DFT results

[r2SCAN+rVV10] otherwise adsorbate-free Ge₀.₈₇₅Sn₀.₁₂₅(001) 2×1 surface, epitaxially strained to Ge (−1.9%), reaction H* + H* → H2(g) (recombinative desorption) at the two atoms of one dimer (Ge-H and Ge-H), periodic surface cell, 2.56 nm² (remark: this method missed its lab check on barriers; a higher saddle may lie on the way; one random arrangement of the alloy; other bonds change too; the surface rearranged as it relaxed): reaction barrier = 1.95 eV, E_a,rev (from adsorbed products) = 0.80 eV